Computed values

monoclinic La₃Al₂Si₂ (space group C2/m, monoclinic)
functional: r²SCAN
mean Bader charge on lanthanum atoms: 1.24 e
mean Bader charge on aluminum atoms: -0.24 e
mean Bader charge on silicon atoms: -1.62 e

orthorhombic NaCuZrSe₃ (space group Pnma, orthorhombic)
functional: r²SCAN
mean Bader charge on sodium atoms: 0.88 e
mean Bader charge on copper atoms: 0.30 e
mean Bader charge on zirconium atoms: 2.02 e
mean Bader charge on selenium atoms: -1.07 e